## AgCuSnTe₃ (P2₁/m), (0 1 0)-oriented surface, film 8.6 angstroms in thickness
PET-OMat-S (machine-learned potential) results
surface energy: 0.23 J/m²

## Hf₂IrSi₂ (P4/mbm), (1 0 0)-oriented surface, film 9.3 angstroms in thickness
optPBE-vdW results
remark: doubtful: it includes the strain energy of another functional's geometry
surface energy: 2.02 J/m²

## B₄PAs₂Sb (Cm), (0 1 0)-oriented surface, film 8.5 angstroms in thickness
r²SCAN results
surface energy: 1.45 J/m²

## V₄SbSe₈ (F4̄3m), (0 0 1)-oriented surface, film 10.2 angstroms in thickness
HSE06 results
remark: doubtful: it includes the strain energy of another functional's geometry
surface energy: 0.08 J/m²

## Ru2PtNiAl4 (P4/mmm), (110) surface, 8.5 Å film
PET-OMat-S (machine-learned potential) results
surface energy: 1.77 J/m²

## Hf₃Zn₂ (P4/mmm), (1 1 0)-oriented surface, film 6.8 angstroms in thickness
r²SCAN results
surface energy: 1.88 J/m²

## Ti₃Co₂Au₃ (P6̄2m), (101̄0)-oriented surface, film 17.6 angstroms in thickness
LDA results
remark: doubtful: it includes the strain energy of another functional's geometry
surface energy: 2.67 J/m²

## AuAg₄ (I4/mmm), (0 0 1)-oriented surface, film 10.3 angstroms in thickness
HSE06 results
remark: doubtful: it includes the strain energy of another functional's geometry
surface energy: 0.84 J/m²

## La₂InGe (Amm2), (0 1 0)-oriented surface, film 9.2 angstroms in thickness
r²SCAN results
surface energy: 1.08 J/m²

## ScZr₂Zn₅ (I4/mmm), (1 0 0)-oriented surface, film 11.1 angstroms in thickness
BEEF-vdW results
remark: doubtful: it includes the strain energy of another functional's geometry
surface energy: 1.44 J/m²

## Ag₄Cu (P4/nmm), (1 0 0)-oriented surface, film 11.4 angstroms in thickness
PBEsol results
surface energy: 1.26 J/m²

## La3GaO (C2/m), (010) surface, 8.7 Å film
r²SCAN results
surface energy: 0.83 J/m²